Simulation summary

DFT (PBE) predicts that trigonal Hf₂ZrO₆ (space group No. 164) has an electron effective mass m* of 0.98 mₑ.
rev-vdW-DF2 predicts that hexagonal PbZnSSe (space group No. 186) (in the unit cell of PbCdSSe) (remark: doubtful) has an electron effective mass m* of 0.16 mₑ.
DFT (PBEsol) gives orthorhombic Ca₂ZrSnO₆ (space group No. 25) an electron effective mass m* of 0.41 mₑ.
DFT (PBEsol) predicts that tetragonal La₂ScAlO₆ (space group No. 123) has an electron effective mass m* of 0.57 mₑ.
DFT (PBEsol) predicts that orthorhombic ordered FeTa₀.₅Nb₀.₅O₄ (space group No. 44) (remark: not the ground state; doubtful: the gap is so narrow that the bands may be inverted) has an electron effective mass m* of 2.75 mₑ.
PBE+D3 gives monoclinic ordered Zn₀.₅Cd₀.₅SiO₃ (space group No. 8) (ε_biax = +1.5% in the (010) plane) an electron effective mass m* of 0.29 mₑ.
DFT (PBE) predicts that tetragonal ordered Ba₀.₈Ca₀.₂O (space group No. 139) (ε_biax = -0.8% in the (100) plane) has an electron effective mass m* of 0.52 mₑ.
DFT-LDA predicts that monoclinic Zr₂SiN₄ (space group No. 6) has an electron effective mass m* of 0.94 mₑ.
DFT (r2SCAN) predicts that LaPbAlTiO6 (space group P42/mmc) (remark: doubtful) has an electron effective mass m* of 1.47 mₑ.
DFT (PBE) predicts that K4Cl3Br (space group Pmmm) has an electron effective mass m* of 0.37 mₑ.
DFT-LDA predicts that trigonal In₄GaAlP₆ (space group No. 156) has an electron effective mass m* of 0.11 mₑ.
WC gives orthorhombic ordered Hf₀.₂₅Zr₀.₇₅O₂ (space group No. 47) (at a pressure of 9 GPa) an electron effective mass m* of 0.78 mₑ.